DFT results

According to DFT (PBEsol), interphase-boundary diffusion of Si along coincidence-matched Mo(110)/Ti-terminated TiN(111) (14:13 coincidence cell, rotation angle 0.8°, TiN strained by 0.2% and -2.7%) (remark: the same calculation in r2SCAN missed its lab check; an idealized interface; may depend on the cell's width) has a Si interstitial(cy) migration barrier along [$\bar{1}$11] of 2.10 eV and a Si interstitial(cy) migration barrier along [1$\bar{1}$2] of 2.10 eV. At the RPBE level, diffusion of silicon along the Σ5 (310)[001] symmetrical tilt grain boundary in body-centered cubic tungsten (remark: the same calculation in r2SCAN missed its lab check) shows a Si interstitial(cy) migration barrier along [001] of 2.33 eV and a Si interstitial(cy) migration barrier along [1$\bar{3}$0] of 2.33 eV.